Within r2SCAN, KAgGaF6 in C2 is found to have an effective valence band density of states (300 K) of 4.4e+20 per cm³, a separation of the two highest valence bands in the VBM spin channel of 1.03 eV and an energy spacing ΔE between the α- and β-spin valence-band tops of 0.33 eV.

Within r2SCAN, Ir3Te2Se4 in C2/m is found to have a ΔHf of -0.37 eV per atom.